DFT results

With HSE06, we obtain for Li on Zn's site next to a vacancy of Zn in wurtzite ZnO (P63mc) (charge -2, spin 1/2, about C1 symmetry, nucleus: Zn with 4 O at 1.94 to 1.99 Å, 3.48 Å from the atom with the most spin) a quadrupole coupling eQVzz/h of ⁶⁷Zn of -7.27 MHz, a field-gradient asymmetry η of 0.39 and a net spin on the atom (in its Voronoi cell) of -0.001 electrons.